Calculated properties

| crystal | case | method | remark | result |
|---|---|---|---|---|
| bare Ru(0001) | reaction Ru(acac)2(CO)2 → Ru(acac)2(CO)* + CO* (Ru(acac)2(CO)2 = bis(acetylacetonato)dicarbonylruthenium) at a full inhibitor layer of (dimethylamino)trimethylsilane (bound by SiMe3(NMe2) → SiC5H14N* + ½ H2; 1.9 per nm²), 1.57 nm² cell | rev-vdW-DF2//r2SCAN+rVV10 | not checked against measurements; the inhibitors move aside, over an unknown barrier | ΔE_rxn (separated reactants → adsorbed products) -0.85 eV |
| O-transfer step from adsorbed MoOF3 to the Mo(111) surface, MoOF3* → MoF3* + O* | - | optB88-vdW//rev-vdW-DF2 | this method puts whole depositions too far uphill | ΔE of reaction with adsorbates at infinite separation -0.37 eV |